Simulation summary

crystal  case  method  remark  result
α-quartz SiO2(10-10) with 7.6 vicinal silanols per nm²  etch step (*O)3Si(OH) + HF(g) + NH3(g) → (*O)2SiF(OH) + *OH + NH3(g) (HF breaking the Si-O back bond, with NH3 as the proton's relay), in-plane cell area of 1.31 nm²  transition-state theory on HSE06-D3(BJ)//r²SCAN+rVV10 with a CCSD(T) cluster correction  r2SCAN+rVV10 missed its lab check on barriers; the products lie above the transition state  log10 of the forward rate constant (s⁻¹) at 25 °C, starting from the adsorbed reactant -13.7; log10 of the forward rate constant (s⁻¹) at 250 °C, starting from the adsorbed reactant -2.7; log10 of the forward rate constant (s⁻¹) at 600 °C, starting from the adsorbed reactant 3.2
single Cl-for-O substitution in an amorphous InGaZnO4 model obtained by cooling at 270 K ps⁻¹  on a fourfold-coordinated O site with Zn (1.89, 1.95, 2.10 Å) and In (2.17 Å) neighbors in the pristine host  DD-PBE0  a learned potential made the glass; not checked against measurements; one site in one model; includes a lasting rearrangement of the glass  energy of reaction of ½Cl2 with the oxygen vacancy of charge 0 to give a filled site of charge +1 (Fermi level at the bottom of the conduction band, negative if energetically favourable) -2.16 eV; energy of reaction of ½Cl2 with the oxygen vacancy of charge +2 to give a filled site of charge +1 (Fermi level at the bottom of the conduction band, negative if energetically favourable) -3.54 eV
aqueous-phase [Cu(C2H7NO)(H2O)4]2+  octahedral, doublet, ligand bound by 1 alcohol OH and 1 amine N, protonated at coordinated alcohol O; ligand, in any protonation state: ethanolamine  ωB97M-V/SMD//B3LYP-D4 with no outer waters  -  energy of the highest occupied molecular orbital -10.794 eV; LUMO level (possibly a diffuse orbital) -0.861 eV; continuum-model energy of solvation -859.8 kJ/mol; dipole moment about the center of mass 4.48 D
beta-Si3N4  Sb_N, at the N site with 3 Si neighbors (average distance 1.74 Å), spin moment 1 μB in the -1 charge state and 0 μB in the -2 charge state, with the -2 charge state in a metastable structure  DD-r²SCAN  it has rearranged away from the named sites; one charge is never the lowest (negative U); such values missed their lab check  emission linewidth at 0 K for hole capture by the -2 charge state 0.80 eV